First-principles data

* In4Mg4SiTe12 (I-4), interstitial silver atom (Ag_i): r2SCAN+rVV10 volume that one added Ag atom takes up 32.8 Å³, change of the cell's net moment with one Ag atom added 0.00 μB
* Cd15Hg11Se6Te20 (R3m), interstitial silver atom (Ag_i): r2SCAN+rVV10 volume that one added Ag atom takes up 45.0 Å³, change of the cell's net moment with one Ag atom added 0.00 μB
* Cd14GeTe16 (Pmm2), interstitial Ag: r2SCAN+rVV10 volume that one added Ag atom takes up 32.6 Å³, change of the cell's net moment with one Ag atom added 0.00 μB
* Mg22SnTe24 (Pmm2), interstitial silver atom (Ag_i): r²SCAN volume that one added Ag atom takes up 19.8 Å³, change of the cell's net moment with one Ag atom added 0.00 μB
* Cd14PbTe16 (P-42m), interstitial silver atom (Ag_i): r2SCAN+rVV10 volume that one added Ag atom takes up 7.3 Å³, change of the cell's net moment with one Ag atom added 0.00 μB
* TlIn7Te8Se4 (P1), interstitial Ag: r2SCAN+rVV10 volume that one added Ag atom takes up 13.8 Å³, change of the cell's net moment with one Ag atom added 0.00 μB
* CdIn10Se6SnTe12 (P1), interstitial silver atom (Ag_i): r2SCAN+rVV10 volume that one added Ag atom takes up 28.1 Å³, change of the cell's net moment with one Ag atom added 0.93 μB
* TaVO5 (Pnma), interstitial Ag: r²SCAN volume that one added Ag atom takes up -11.7 Å³, change of the cell's net moment with one Ag atom added 0.00 μB
* Mg6Se8Ti (Fm-3m), interstitial silver atom (Ag_i): r2SCAN+rVV10 volume that one added Ag atom takes up 6.6 Å³, change of the cell's net moment with one Ag atom added 1 μB